Cs2SiH2F4 (C2/m) by PBEsol => Voigt–Reuss–Hill shear modulus 8.29 GPa, Hill-averaged Young's modulus 21.88 GPa, Poisson's ratio from the Hill-averaged bulk and shear moduli 0.319, speed of sound (longitudinal, polycrystalline) 2.782 km/s, aggregate shear-wave velocity VS 1.434 km/s
LuCu2Si2(100) surface (I4/mmm), 3.9 Å thick layer by r²SCAN+SOC => D(E) averaged from about 0.2 eV below to about 0.2 eV above EF 0.266 states/eV per atom